Simulation summary

[r2SCAN on r2SCAN+rVV10 geometries] clean Ru(0001) surface, Cl atom (in Cl3Si; bonded to Si) of reacted SiCl4 (split into Cl3Si (on Ru) and Cl (on Ru)), adsorbate coverage of 0.99 per nm² (remark: other products may be lower): atoms-in-molecules (AIM) charge on Cl in the ground state = -0.73 e, final-state Bader charge of Cl, including the core-hole charge = -0.05 e, increase in the adsorbate's Bader electron population with the core hole (an overestimate of the charge transfer) = 0.73
[r2SCAN on r2SCAN+rVV10 geometries] a-Si3N4 with 4.3 NH2/nm² and 4.3 NH/nm², Cl atom (bonded to 3 F, and to N of the surface) of intact adsorbed ClF3, adsorbate coverage of 0.86 per nm² (remark: one small patch, and a learned potential made the glass; the surface is metastable, as it has a lower form; at best metastable, as a reacted form is lower; less sure, as electrons probably drifted into a level that the hole pulls down): final-state Bader charge of Cl, including the core-hole charge = 1.01 e, increase in the adsorbate's Bader electron population with the core hole (an overestimate of the charge transfer) = 0.65